{"compound": "Mg4STe3", "space_group": "Cm, no. 8", "system": "under biaxial strain of +2% in the (001) plane", "method": "DFT (PBEsol)", "volume per atom [A^3/atom]": 31}
{"compound": "Zn5S2Se3", "space_group": "Imm2, no. 44", "system": "-1.2% uniaxial deformation along [010]", "method": "r2SCAN meta-GGA", "maximum distance from S to its first-shell neighbors [angstrom]": 2.356, "mean transverse strain ε_trans [%]": 0.348}
{"compound": "W2VMoC4", "space_group": "R3m, no. 160", "method": "DFT (PBEsol)", "volume per atom [A^3/atom]": 10}
{"compound": "RbNaMg2P2", "space_group": "P4mm, no. 99", "method": "DD-RSH-CAM", "calculated min. direct gap [eV]": 2.258}
{"compound": "MgGa2SnN4", "space_group": "I-42m, no. 121", "method": "HSE06 hybrid DFT", "calculated min. direct gap [eV]": 2.414}
{"compound": "ScSb2", "space_group": "I4/mcm", "method": "r2SCAN meta-GGA", "ΔE_f [eV/atom]": -0.6}
{"compound": "Mg2PSb3", "space_group": "Cmc21", "method": "HSE06 hybrid DFT", "conduction-band effective mass [m0]": 0.42}
{"compound": "FeIr2Rh", "space_group": "I-4m2, no. 119", "method": "DFT (PBEsol)", "net spin moment [Bohr magnetons per atom]": 0.7}